DFT results

crystal  system  functional  remark  ³¹P Fermi contact hyperfine constant [MHz]  ³¹P anisotropic hyperfine coupling constant b (A∥ = a + 2b) [MHz]
zinc-blende InP  Ga dopant on a P site (GaP), charge +3, spin 1/2, about Cs symmetry, nucleus: P with 4 In at 2.54 to 2.56 Å, 7.23 Å from the atom with the most spin, mean of 2 alike  DD-PBE0 on HSE06 geometries  this charge is never the stable one; the isotropic part lacks core polarization  18.4  6.09
zinc-blende GaP  pair made of a Zn dopant on a Ga site and a Zn dopant on a Ga site (ZnGa–ZnGa), charge -1, spin 1/2, about C2v symmetry, nucleus: P with 3 Ga at 2.34 to 2.36 Å and 1 Zn at 2.39 Å, 3.82 Å from the atom with the most spin, mean of 2 alike  DFT-HSE06  probably depends on the cell's size; the isotropic part lacks core polarization  55.6  37.8
zircon-type HfSiO4  pair made of a P dopant on a Si site and a P dopant on a Si site (PSi–PSi), charge +1, spin 1/2, about C1 symmetry, nucleus: P with 4 O at 1.60 to 1.68 Å, part of the defect and with the most spin  DFT-HSE06  this charge is never the stable one; the isotropic part lacks core polarization  2970  130